Calculated properties

Within HSE06 ΔSCF on r2SCAN+rVV10 geometries, a surface Al atom (bonded to 3 O, and to O of the adsorbate; 0.5 Å above the adsorbate-free surface's top heavy atom) beside intact adsorbed HCHO on Al2O3(0001) (α phase, clean surface) (0.73 nm⁻² coverage) is found to have an Al 2p3/2 BE shift from the substrate signal of -0.14 eV.